Computed values

- zinc-blende GaP in F-43m, vacancy of P, charge +1, atom: Ga with 3 P at 2.38 to 2.44 Å, 2.1 Å from the defect: PBEsol ΔSCF on r²SCAN geometries (remark: such values missed their lab check, which had only other elements) Ga 2p binding energy shift with respect to the pristine bulk 0.06 eV
- Pd_2 on TiN(111):NH, with NH in all sites of the next N layer, lowest form found, unreacted with the surface: GGA-PBEsol (remark: the same calculation in r2SCAN+rVV10 missed its lab check; an idealized termination; the flat form isn't level) energy per atom to break the cluster up completely into isolated adatoms on the surface 0.29 eV, energy required to detach a single atom from the cluster onto the bare surface as an isolated adatom 0.59 eV, E_f/atom, referenced to the bulk metal 2.57 eV, per-atom atomisation energy of the adsorbed cluster into gas-phase atoms, leaving the clean slab 1.87 eV
- I⁺ elimination from RuO2I⁺ in vacuum to yield RuO2: ωB97M-V//ωB97X-D3(BJ) (remark: not checked against measurements; includes a large, rough spin-orbit shift; a ground state's spin is unsure) dissociation energy at 0 K 2.37 eV
- α-Al2O3, N_O-N_O pair, charge 0, atom: Al with 4 O at 1.80 to 2.19 Å and 2 N at 1.82 to 1.95 Å, 1.8 Å from the defect: HSE06 ΔSCF on r²SCAN geometries (remark: such values missed their lab check, which had only other elements) Al 2p binding energy shift with respect to the pristine bulk -0.85 eV
- amorphous In-Ga oxide (In:Ga = 1:5), O atom (bonded to 1 In and 2 Ga at 1.86 to 2.05 Å), defect-free, quenched sample 1: HSE06 on r²SCAN geometries (remark: such values missed their lab check; a learned potential made the glass) C_Q (e²qQ/h) of ¹⁷O 5.76 MHz
- hydroxylated monoclinic HfO2 (-111) facet with 2.3 terminal OH and 2.3 μ-OH groups per nm², C atom (in C7H12HfNO; bonded to 3 H and N; one of 2 alike) of the adsorbed product of the step O-Hf(C5H5)(NMe2)2* + H2O → O-Hf(C5H5)(NMe2)(OH)* + HNMe2 (earlier: HfCp(NMe2)3 binds at O-H and loses NMe2 as HNMe2), coverage 0.76 per nm²: r²SCAN ΔSCF on r²SCAN+rVV10 geometries (remark: its lab check passed, but had no case like this; the product may have lower forms) BE(C 1s) relative to E_vac of the surface prior to adsorption (single-line experimental calibration) 290.16 eV
- InGaZnO4 in P2/m, Tc on Ga's site, Ga and Zn ordered in rows, charge +2, spin 1, about Cs symmetry, nucleus: In with 6 O at 2.13 to 2.26 Å, 3.67 Å from the atom with the most spin, mean of 2 alike: r²SCAN on HSE06 geometries site spin magnetisation (Voronoi-cell integration) 0.005 electrons
- OH-terminated amorphous SiO2 (4.1 OH nm⁻²), C atom (in C7H8OSi; bonded to H and 2 C; one of 5 alike) of the adsorbed product of the step O-H* + O-SiPh(OMe)2* → (O)2SiPh(OMe)* + MeOH (earlier: SiPh(OMe)3 binds at O-H and loses OMe as MeOH), coverage 0.69 per nm²: PBEsol ΔSCF on r²SCAN+rVV10 geometries (remark: not checked against measurements; one small patch, and a learned potential made the glass; the surface is metastable, as it has a lower form; the product may have lower forms) core-level C 1s binding-energy shift (relative to C bonded to H and 2 C in gaseous SiPh(OMe)3, 1.39 and 1.40 Å from its heavy neighbours) 0.20 eV
- (11-21)-oriented Al3Ni2 surface in P-3m1, outer planes as cut: Al/Ni/Al/Ni at depths of 0.0/0.4/0.7/0.9 Å, axes: 4.0 × 4.0 × 4.9 Å: rev-vdW-DF2 (remark: not checked against measurements) E_vac − EF 4.64 eV
- Ge-site-doped SiGe (F-43m) with 3.7×10²⁰ Bi atoms per cm³ (1.56% of that sublattice), ordered alloy, periodic array of neutral dopants, at the undoped r2SCAN lattice, no spin-orbit coupling: TASK on r²SCAN geometries (remark: not checked against measurements) Fermi energy measured from the bottom of the conduction band for rigid filling of the undoped host bands with as many electrons 0.148 eV, density of states at the Fermi energy for a rigid-band model of the pristine host with equal electron density 3.6e+21 per eV per cm³
- (100)-oriented Rh2Si surface in Pnma, outer planes as cut: Rh/Rh/Si/Si at depths of 0.0/0.7/1.1/1.4 Å, axes: 5.5 × 3.9 × 7.4 Å: RPBE//rev-vdW-DF2 (remark: not checked against measurements) surface formation energy 1.90 J m⁻²
- Cr(CO)6 adsorbate on a clean NiAl(110) substrate, coverage 1.08 per nm², intact: vdW-DF2 (remark: at best metastable, as a reacted form is lower in r2SCAN+rVV10) shortest adsorbate–surface C–Ni distance 1.92 Å
- an isolated pair of neutral In and Xe atoms, lowest electronic state found, relative to the separate atoms: scalar-relativistic CCSD(T) (remark: not checked against measurements) interaction potential at an internuclear distance of 3.25 Å 0.100 eV, interaction potential at an internuclear distance of 3.5 Å 0.009 eV
- GaAs in F-43m, ordered substitutional alloy with Y occupying 1/8 of the Ga sites, neutral Ga7YAs8 cell of symmetry F-43m, in tension along [111], other stresses relaxed: RPBE σ_true at 1% tensile strain 0.74 GPa, σ_true at 2.5% tensile strain 1.85 GPa, σ_true at 5% tensile strain 3.56 GPa, σ_true at 7.5% tensile strain 5.02 GPa, σ_true at 10% tensile strain 6.01 GPa, σ_true at 11.2% tensile strain 6.20 GPa
- vacancy-compensated Cr-doped ZrO2 (monoclinic, P21/c) with 18.8% Cr on cation sites and 4.69% vacancies on O sites, stress-free, one quasi-random Zr26Cr6O61 cell: r²SCAN+rVV10 average Born effective charge of Cr 3.32 e, average Born effective charge of Zr 5.29 e, average Born effective charge of O -2.58 e
- isolated Cd⁰–Os⁰ atom pair, lowest electronic state found, relative to the separate atoms: scalar-relativistic MP2 (remark: not checked against measurements; lacks spin-orbit coupling, which matters here) interaction potential at an internuclear distance of 1.8 Å 9.601 eV, interaction potential at an internuclear distance of 2 Å 3.681 eV, interaction potential at an internuclear distance of 2.2 Å 1.052 eV, interaction potential at an internuclear distance of 2.4 Å 0.080 eV, interaction potential at an internuclear distance of 2.6 Å -0.141 eV
- dissociative attachment process e + SiF3I → F + SiF2I⁻ in the gas phase: CCSD(T)//ωB97X-D3(BJ) (remark: not checked against measurements) thermochemical threshold at 0 K 3.92 eV
- Si28B6P4O75 model of BPSG with three B and two P for every 14 Si, one H2 molecule: r²SCAN+rVV10 (remark: not checked against measurements; the glass is a bond-switching model; in some cells one of the path's saddles is unconfirmed, so the barrier may be too low) median permeation barrier over 5 cells (highest point on the lowest-barrier path through the glass, relative to the free gas) 0.24 eV, median ZPE-corrected permeation barrier over 5 cells, from the free gas to the highest point of the easiest path through the amorphous network 0.35 eV, median of ETS − E_min for diffusion over 5 cells (TS: highest point of the easiest path through the glass, min: lowest-energy site) 0.36 eV, ZPE-corrected Ea for diffusion (energy maximum on the lowest-barrier route through the amorphous solid, relative to the deepest site, median of 5 cells) 0.41 eV
- PdSc in Pm-3m: r²SCAN + SOC (remark: not checked against measurements) ρ₀λ product (constant mean free path approximation) 7.93 ×10⁻¹⁶ Ω m²
- amorphous hydrogenated silicon carbonitride (a-SiCN:H) containing 21 at.% hydrogen (Si46N32C26H28 model), reaction Si-C + NH3 → Si-NH2 + H-C of one molecule with one Si-C bond, lowest found in a search over such bonds: r²SCAN+rVV10 (remark: barely checked against measurements; the glass is a bond-switching model; this glass's gap and easiest reactions may be those of defects; probably about 0.2 eV too low, to judge by coupled cluster on molecules) relative TS energy ΔETS (w.r.t. the gas-phase reactant and guest-free glass) 0.27 eV
- free-standing (101)-cut membrane of rutile-structured SnO2 (P42/mnm) comprising 6 cationic layers, in-plane lattice relaxed, with areas as cut, bare: one-shot HSE06 on r²SCAN+rVV10 orbitals and geometries (remark: not checked against measurements) surface formation energy (mean of both faces) 1.61 J m⁻², energy above the bulk P42/mnm rutile phase 455.0 meV per cation
- α-GaN, Ga_N, charge -1, spin 1/2, about Cs symmetry, nucleus: Ga with 3 N at 1.94 to 1.99 Å and 1 Ga at 2.22 Å, 2.22 Å from the atom with the most spin, mean of 2 alike: r²SCAN on HSE06 geometries ⁶⁹Ga quadrupole coupling constant -19.0 MHz, site spin magnetisation (Voronoi-cell integration) 0.062 electrons
- gas-phase reaction SiMe3(OEt) + H2O → SiMe3(OH) + EtOH: transition-state theory on r²SCAN-D4//PBE0-D3(BJ) (remark: not checked against measurements; the barrier from the reactants' complex may be much higher) base-10 logarithm of the per-molecule reaction rate in s⁻¹ at 200 °C and p(co-reactant) = 100 Pa -10.9, base-10 logarithm of the per-molecule reaction rate in s⁻¹ at 300 °C and p(co-reactant) = 100 Pa -8.7, base-10 logarithm of the per-molecule reaction rate in s⁻¹ at 400 °C and p(co-reactant) = 100 Pa -7.1
- Ag substituting for one Ni atom at a depth of 1.7 Å in Ni/Si-terminated NiSi(111), axes b < a < c: r²SCAN+rVV10 on rescaled rev-vdW-DF2 geometries (remark: the same calculation in rev-vdW-DF2 missed its lab check on pure metals; metastable, as the impurity lies lower away from the site) E_sub (Ag from Ag(s), Ni to FM Ni(s)) 2.22 eV, segregation energy relative to the equivalent site 4.0 Å below the surface (negative if this site is favored) -0.29 eV
- elementary step cyclo[C(CH3)N(CH3)SiHN(CH3)]* → cyclo[C(CH3)N(CH3)SiN(CH3)]* + H* on the Ir(111) surface: r²SCAN+rVV10//rev-vdW-DF2 (remark: the same calculation in rev-vdW-DF2 missed its lab check) ETS − EIS, with the adsorbed reactant as initial state 1.18 eV
- cubic In2O3, H_i-Ga_In pair, in its lowest form at each charge: HSE (remark: not checked against measurements) min eig(Pij), elastic dipole tensor, q = +1, EF − E_VBM = 0 (positive for expansion) -6.4 eV, median eigenvalue of Pij for q = +1 and EF = Ev (positive = lattice expansion) -4.7 eV, elastic dipole tensor, max. principal value (q = +1, EF at VBM, > 0 for expansion) -2.2 eV
- wurtzite-phase ZnO(0001) ALD starting surface with 5.6 bridging hydroxyls (OH) per nm², reaction O-H* + AlCl3 → O-AlCl2* + HCl (first ligand exchange), 1.08 nm² cell: r²SCAN+rVV10 (remark: not checked against measurements; a more strongly bound state lies off this path; the polar slab has an unscreened field) pre-reaction adsorption energy, negative when bound -3.76 eV
- Rh lattice-matched in-plane to an Pd(110) substrate: rev-vdW-DF2 (remark: the same calculation in r2SCAN+rVV10 missed its lab check on wetting) formation energy per atom of monolayer 1 relative to the unstrained bulk metal (negative = wetting) 0.64 eV, layer 2 addition energy per atom, relative to the equilibrium bulk metal 0.02 eV, layer 3 addition energy per atom, relative to the equilibrium bulk metal 0.04 eV, areal energy cost of depositing the first monolayer from the bulk metal (negative if favorable) 0.95 J m⁻², Eb(1 ML) = (E_slab + N E_atom − EML/slab)/N 5.47 eV, energy per atom to bury the first monolayer beneath the top substrate layer -0.33 eV
- gaseous RhCl(CO), name: carbonylchlororhodium: r²SCAN-D4//ωB97X-D3(BJ) (remark: the singlet is spin-contaminated, so the true gap may differ much; a ground state's spin is unsure) electronic energy difference (singlet minus triplet) 0.22 eV
- wz-AlN:Mg,Zr with 12.5% Mg and 12.5% Zr as percentages of all cation sites, stress-free, one quasi-random Al36Mg6Zr6N48 cell, single domain: DFT-LDA (remark: the same calculation in r2SCAN+rVV10 missed its lab check) piezoelectric modulus d33 19.0 pm/V, piezoelectric modulus d31 -6.8 pm/V, piezoelectric modulus d15 -3.1 pm/V, effective d33,f of a film clamped by its substrate, along c 11.61 pm/V
- a-Ir80Al20, melt-quenched: GGA-PBEsol (remark: a learned potential made the glass) mass density (ρm) 18.2 g/cm³
- gas-phase DEA reaction WO2H2 + e⁻ → WO2H + H⁻: r²SCAN-D4//ωB97X-D3(BJ) (remark: not checked against measurements) thermochemical threshold at 0 K 2.72 eV